Calculated properties

W((CH3)3CN)2(N(CH3)2)2/purge/O3/purge sequence for thermal ALD of W on W(110), doses: 10 Pa for 2 s then 100 Pa for 10 s, with 5 s purges
functional: a mean-field microkinetic model on optB88-vdW//rev-vdW-DF2 (worse than guessing on published processes)
remark: this model missed its lab check; the growth of metal is probably false, as such processes give oxides; the model has no sink for the precursor's carbon, so any that stays limits growth; saturation is unsure, as dense layers rebuild the surface; no growth of W, with solid W17O47 favoured; that may be false, as this functional puts deposition too far uphill
net W growth per cycle (100 °C): 0.00 atoms/nm²
net W growth per cycle (200 °C): 0.00 atoms/nm²
net W growth per cycle (300 °C): 0.00 atoms/nm²
net W growth per cycle (400 °C): 0.00 atoms/nm²